We ran r2SCAN+D3(BJ)-ATM on TaNbWVS8 [Pmm2] (remark: doubtful: it includes the strain energy of another functional's geometry) and found that its alloy formation enthalpy from the Pmm2 parent compounds Ta2WVS8 and Nb2WVS8 is -2.908 meV per atom.